Computed values

When GeTeS (P-1) is calculated with r2SCAN+rVV10, the mean atomic volume is 29.3 Å^3/atom.
When Cu4V3O8 (R3) is calculated with r2SCAN+U, the mean atomic volume is 11.3 Å^3/atom.
When ordered Hf0.125Ti0.875 (P63/mmc) is calculated with r²SCAN, the mean atomic volume is 18.2 Å^3/atom.
We ran r2SCAN+rVV10 on SnSc2SiSe6 (P-1) and found that its mean atomic volume is 27.0 Å^3/atom.
When V2MgS3 (R-3c) is calculated with PBEsol, the mean atomic volume is 15.1 Å^3/atom.
When Sc3O4 (P2/c) is calculated with r²SCAN, the mean atomic volume is 12.1 Å^3/atom.
When Cr2MnCoTe6 (P-31m) is calculated with r²SCAN, the mean atomic volume is 25.3 Å^3/atom.
When TiV2O4 (Fd-3m) is calculated with r²SCAN, the mean atomic volume is 10.8 Å^3/atom.